Calculated properties

We ran r²SCAN on Rb3Sb7 (space group No. 173) and found that its density is 3.85 g/cm³, its energy above competing phases is 23 meV/atom and its cohesive energy is 2.36 eV/atom. We ran r²SCAN on FeCoNi2 (space group No. 123) and found that its net moment is 1.50 μB per atom. When CrNbO4 (space group No. 63) is calculated with r²SCAN+U, the density is 5.34 g/cm³. When LiScCuGa (space group F-43m) (start: HSE06) is calculated with GW (G0W0@HSE06), the computed band gap is 0.16 eV. We ran r²SCAN on La8Co2Si5 (space group No. 1) and found that its energy of formation is -0.52 eV per atom. We ran r²SCAN+rVV10 on CsICl2 (space group No. 123) and found that its net moment is 0.00 μB per atom. When KCaBi (space group No. 129) is calculated with r²SCAN with spin-orbit coupling, the spin splitting at the valence edge in r2SCAN is 0.000 meV, the Rashba coefficient of the valence edge in r2SCAN is 0.00 eV Å, the spin splitting at the conduction edge in r2SCAN is 0.000 meV, the Rashba coefficient of the conduction edge in r2SCAN is 0.00 eV Å and the valley splitting of the valence edge in r2SCAN is 0.000 meV. We ran r²SCAN on NiAuPbSn (space group P3m1) and found that its shear modulus is 31 GPa and its Young's modulus is 83 GPa. When CaAgSeF (space group No. 129) is calculated with r²SCAN, the energy of formation is -2.20 eV per atom. When LiSrInP2 (space group No. 14) is calculated with GGA-PBE, the volume is 23.4 Å³ per atom. We ran r²SCAN+rVV10 on MnO (space group No. 119) and found that its density is 4.67 g/cm³, its energy above competing phases is -77 meV/atom and its cohesive energy is 5.09 eV/atom. As measured, MnO (NaCl type, Fm-3m) has a cohesive energy of 218.6 kcal/mol. As measured, MnO (manganosite, Fm-3m) has a density of 5.365 g/cm³ (from cell volume). We ran r²SCAN+U on Ba2Co2O5 (space group Cc) and found that its density is 5.53 g/cm³. When Na4SiSe4 (space group No. 114) is calculated with GGA-PBE, the computed band gap is 1.97 eV. When Li2MgSiO4 (space group No. 7) is calculated with GGA-PBEsol, the energy of formation is -2.65 eV per atom. When SrCdBi2 (space group No. 139) is calculated with r²SCAN, the energy of formation is -0.58 eV per atom. When LuOCl (space group No. 129) is calculated with PBEsol, harmonic, the lowest optical phonon at Γ (negative if imaginary) by PBEsol is 83 cm⁻¹, the highest phonon at Γ without the LO shift by PBEsol is 548 cm⁻¹, the lowest phonon among the waves that double the cell (negative if imaginary) by PBEsol is 31 cm⁻¹, the most imaginary phonon (negative, or 0 if there is none) by PBEsol is 0 cm⁻¹, the top of the phonon spectrum by PBEsol is 619 cm⁻¹ and the mean phonon frequency by PBEsol is 251 cm⁻¹.